Computed values

We ran r²SCAN+rVV10 on the reaction In-O + HF → In-F + H-O of one molecule with one In-O bond in amorphous phase of In2O3 (product, from one representative scissile bond (2.14 Å) with the attacked In centre bound to 6 O and the leaving-group O bound to 3 In at 100° and 118° to the scissile bond) (remark: a learned potential made the glass; other bonds change too; the molecule falls apart with no barrier; the attacked bond doesn't fully break) and found that its interatomic distance from the attacked In center to the leaving-group O is 2.21 angstrom, its internuclear distance r between the attacked indium and the fluorine of the attacking molecule is 2.47 angstrom, its F(molecule)–H(transferred) distance is 2.51 angstrom and its leaving O–transferred H separation is 1.02 angstrom.

When the reaction In-O + H2O → In-OH + H-O of one molecule with one In-O bond in amorphous phase of InGaZnO4 (at one 2.27 Å bond picked as typical, with the attacked In bonded to 6 O, and the leaving O to 2 Ga, 1 Zn and 1 In at angles of 95°, 96° and 96° to the bond, with the molecule beside it, before it reacts) is calculated with r²SCAN+rVV10 (remark: a learned potential made the glass; other bonds change too), the interatomic distance from the attacked In center to the leaving-group O is 2.25 angstrom, the internuclear distance r between the attacked indium and the oxygen of the attacking molecule is 3.04 angstrom, the O(molecule)–H(transferred) distance is 1.02 angstrom and the leaving O–transferred H separation is 2.90 angstrom.